Simulation summary

- beta-Si3N4, silicon–hafnium defect pair (Si_N–Hf_Si), charge +4, Cs symmetry, local vibrational mode: the highest of 4 found about its light atoms, mainly a stretch of N-Si: r2SCAN (remark: further local modes may be missing; may lie within the host's longitudinal optical band) ν_harm 1146 cm⁻¹, harmonic LVM frequency ω with ³⁰Si instead of ²⁸Si as the defect Si atom 1142 cm⁻¹
- Si-I, oxygen–antimony defect pair (O_i–Sb_Si), charge +1, C1 but nearly Cs symmetry, local vibrational mode: the 2nd highest of 2, mostly of atoms other than the defect's O: PBEsol at r2SCAN's lattice harmonic frequency calculated in the 64-atom host supercell with one k-point 609 cm⁻¹
- gaseous CClBr, name: bromochloromethylene: ωB97X-D3(BJ) vibrational wavenumber in the harmonic approximation (mode 1 out of 3, lowest first) 276 cm⁻¹, vibrational wavenumber in the harmonic approximation (mode 2 out of 3, lowest first) 658 cm⁻¹, vibrational wavenumber in the harmonic approximation (mode 3 out of 3, lowest first) 806 cm⁻¹
- gaseous Hf(SH)⁻, singlet, rearranged, anion of: (sulfanyl)hafnium: ωB97X-D3(BJ) vibrational wavenumber in the harmonic approximation (mode 1 out of 3, lowest first) 331 cm⁻¹, vibrational wavenumber in the harmonic approximation (mode 2 out of 3, lowest first) 480 cm⁻¹, vibrational wavenumber in the harmonic approximation (mode 3 out of 3, lowest first) 1486 cm⁻¹